Calculated properties

Compound  System  Theory  Remark  Net spin moment of the cell [μB]  Largest spin moment on one atom [μB]
tetragonal PbTiO3  Sb dopant on a Pb site, on 1 of 8 sublattice sites  TM  doubtful  0.111  0.018